{"formula": "monoclinic AuInGeSe2S2", "sg": "C2", "case": "[100] axis strained uniaxially by +1.6%", "xc": "LDA", "remark": "doubtful", "mh* (harmonic average over directions) [mₑ]": 1.247}
{"formula": "C12H9NOS2", "sg": "P21/c", "case": "at 2 GPa", "xc": "LDA", "remark": "doubtful: the cell isn't fully relaxed", "mh* (harmonic average over directions) [mₑ]": 1.313}
{"formula": "orthorhombic Pb4SnSe2Te3", "sg": "Imm2", "case": "(010) biaxial strain, ε = +1.5%", "xc": "r²SCAN", "mh* (harmonic average over directions) [mₑ]": 0.143, "E_strain [meV atom⁻¹]": 3.016, "average in-plane stress (σxx + σyy)/2 (tensile > 0) [GPa]": 1.063}
{"formula": "tetragonal InGa3P4", "sg": "P-4m2", "case": "in the unit cell of InAl3P4", "xc": "r²SCAN", "mh* (harmonic average over directions) [mₑ]": 0.230}